Crystal  Space group  Functional  Remark  net magnetic moment μ [μB per atom]
triclinic CoGeS4  P1  r2SCAN+rVV10  -  0.00
ScTa3N6  P21/c  r2SCAN  -  0.00
rhombohedral Mn2SiO4 (dimanganese silicate)  R-3  r2SCAN  -  0.00
orthorhombic Hf3N5Y  Cmcm  r2SCAN  -  0.00
orthorhombic Cr3NiZr2  Cmcm  r2SCAN  -  0.39
monoclinic Ba2Ge2Sr  P2_1/c  r2SCAN  the magnetic order is undecided  0.05
tetragonal Al2BaPt2  I4/mmm  r2SCAN  -  0.00
triclinic Cr2RuS5  P-1  r2SCAN+rVV10  -  0.07
orthorhombic Ba2HfIrO6  Cmmm  r2SCAN  -  0.00
hexagonal Co12Mn2P7  P-6  r2SCAN  -  0.60
rhombohedral KNbSe2  R3m  r2SCAN+rVV10  -  0.00
triclinic NiO6Sb3  P-1  r2SCAN+U+rVV10  -  0.00
orthorhombic B2In3Ti4  Cmmm  r2SCAN  the magnetic order is undecided  0.00
tetragonal La2S6TiW  P4/mcc  r2SCAN+rVV10  -  0.00
Ge5Si3O16  Cmmm  HSEsol  -  0.00
tetragonal AlBFe  I4_1/amd  r2SCAN  -  0.50
chalcopyrite AgGaS2  I-42d  r2SCAN  -  0.00
hexagonal O3TaTi  P-62m  r2SCAN+U  -  0.00
orthorhombic BaMnO5Ta  Pnma  r2SCAN+U  -  0.00
hexagonal O2TiV  P6_3/mmc  HSE06  -  0.00
monoclinic GeO2Si2  C2  r2SCAN  -  0.00
trigonal Co9NbTa2  P-3m1  r2SCAN  -  0.45
MnTi2O6  I41/amd  HSE06  the magnetic order is undecided  0.00
Th4AuAs3  Cmcm  r2SCAN+rVV10  -  0.00
monoclinic Ag2CoS3Zn  Pm  r2SCAN+rVV10  -  0.00
MgNb2RuSe6  C2/m  r2SCAN+rVV10  -  0.00
hexagonal N3NiTi4  P6_3/mmc  r2SCAN  the magnetic order is undecided  0.03
Cs3(CN)2Cl  P-3m1  r2SCAN  -  0.00
cubic HNZr  F-43m  r2SCAN  -  0.00
WSbO5  Cc  r2SCAN+rVV10  -  0.00
cubic ordered FeGa0.25Al0.75  Im-3m  PBEsol  -  0.34
Bi2PN  C2  r2SCAN+rVV10  -  0.00